First-principles data

According to r2SCAN-D4/SMD//B3LYP-D4, H3O⁺-promoted P–O hydrolysis of the PSG cluster model PO(OH)2-OPO(OH)2 in water (extra explicit waters: 3, etchant: 1 M, mechanism: associative) (remark: this method missed its lab check; probably too high, as the hydronium must stay beside the bond) has a Gibbs free energy of the reactant complex relative to the separated reactants at 25 °C of -18.2 kJ/mol, a G(adduct intermediate) − G(separated reactants) at 25 °C of 68.6 kJ/mol, a free energy of the second transition state (P–O bond breaking and 3 hydrogen transfers) with respect to the isolated reactants at 25 °C of 60.9 kJ/mol and a Gibbs free energy change from the separated reactants to the product complex at 25 °C of -31.3 kJ/mol.